DFT results

Q: What does PBEsol ΔSCF on r²SCAN+rVV10 geometries give for a P atom (in PH2; bonded to 2 H, and to 2 Ir of the surface) of reacted PH3 (split into PH2 (on Ir) and H (on Ir)) on bare Ir(111) slab (coverage 0.98 per nm²) (remark: not checked against measurements; other products may be lower)?
A: The phosphorus 2p3/2 core-electron binding energy shift (ΔCEBE) from P bonded to 3 H in gaseous PH3, after addition of the work function of the surface without adsorbate is -1.44 eV.

Task: estimate the RPBE ΔSCF on r²SCAN+rVV10 geometries result for a P atom (bonded to 4 Mo of the surface) of reacted PCl3 (split into P (on Mo) and 3 × Cl (on Mo)) on bare Mo(110) slab (coverage 0.89 per nm²) (remark: not checked against measurements; other products may be lower).
Answer: phosphorus 2p3/2 core-electron binding energy shift (ΔCEBE) from P bonded to 3 Cl in gaseous PCl3, after addition of the work function of the surface without adsorbate -7.11 eV

Q: What does HSE06 ΔSCF on r²SCAN+rVV10 geometries give for a P atom (bonded to 3 H, and to Al of the surface) of intact adsorbed PH3 on a-Al2O3 (7.2 OH/nm²) (coverage 0.90 per nm²) (remark: not checked against measurements; one small patch, and a learned potential made the glass; the surface is metastable, as it has a lower form)?
A: The shift in P 2p3/2 core ionisation energy relative to phosphorus attached to 3 H in PH3 gas is 0.14 eV.

Q: What does PBEsol ΔSCF on r²SCAN+rVV10 geometries give for a P atom (bonded to 3 C, and to Cu of the surface) of intact adsorbed PMe3 on bare Cu(111) slab (coverage 1.14 per nm²) (remark: not checked against measurements)?
A: The core-level P 2p3/2 binding-energy shift (relative to P bonded to 3 C in gaseous PMe3, after adding the adsorbate-free surface's work function) is -0.12 eV.

Q: What does HSE06 ΔSCF on r²SCAN+rVV10 geometries give for a P atom (in C4H10O3P; bonded to 3 O and C) of reacted BuPO3H2 (split into C4H10O3P (on Hf) and H (on O)) on hydroxylated monoclinic HfO2 (-111) facet with 2.3 terminal OH and 2.3 μ-OH groups per nm² (coverage 0.76 per nm²) (remark: not checked against measurements; other products may be lower)?
A: The core-level P 2p3/2 binding-energy shift (relative to P bonded to 3 O and C in gaseous BuPO3H2) is -0.90 eV.

Q: What does r²SCAN ΔSCF on r²SCAN+rVV10 geometries give for a P atom (in C4H10O3P; bonded to 3 O and C) of reacted BuPO3H2 (split into C4H10O3P (on Si) and H (on O)) on dehydrated amorphous SiO2 surface exposing strained silicon atoms and bearing 1.4 free OH groups per square nanometer (coverage 0.69 per nm²) (remark: not checked against measurements; one small patch, and a learned potential made the glass; the surface is metastable, as it has a lower form; other products may be lower)?
A: The core-level P 2p3/2 binding-energy shift (relative to P bonded to 3 O and C in gaseous BuPO3H2) is 0.40 eV, the initial-state part of the P 2p3/2 shift (relative to P bonded to 3 O and C in gaseous BuPO3H2) is 1.17 eV and the final-state (screening) part of the P 2p3/2 shift (relative to P bonded to 3 O and C in gaseous BuPO3H2) is -0.77 eV.

Q: What does HSE06 ΔSCF on r²SCAN+rVV10 geometries give for a P atom (bonded to 2 Si of the surface) of reacted PCl3 (split into P (on Si) and 3 × Cl (on Si)) on clean Si(100)-p(2×2) surface with asymmetric dimers (coverage 0.85 per nm²) (remark: not checked against measurements; other products may be lower)?
A: The shift in P 2p3/2 core ionisation energy relative to phosphorus attached to 3 Cl in PCl3 gas is -6.94 eV.

Task: estimate the r²SCAN ΔSCF on r²SCAN+rVV10 geometries result for a P atom (bonded to 3 H, and to Al of the surface) of intact adsorbed PH3 on bare AlN(10-10) surface (coverage 1.08 per nm²) (remark: not checked against measurements).
Answer: shift in P 2p3/2 core ionisation energy relative to phosphorus attached to 3 H in PH3 gas -0.31 eV, initial-state contribution to the phosphorus 2p3/2 chemical shift from phosphorus with 3 bonded hydrogen neighbours in PH3 vapour 1.57 eV and screening contribution to the P 2p3/2 binding energy shift with respect to P bound to 3 H atoms in gaseous PH3 -1.88 eV